Simulation summary

Calculations on the reaction SiCl4(g) → SiCl3* + Cl* (dissociative adsorption; the two halves go to neighbouring atoms of two dimers in one row) at whichever two nearby dimer atoms give the lowest path (bare Ge and bare Ge) on clean Ge(001)-2×1 (2.56 nm² cell) with r2SCAN+rVV10 yield a length of the new Si-Ge bond in the product of 2.36 Å and a length of the new Cl-Ge bond in the product of 2.21 Å.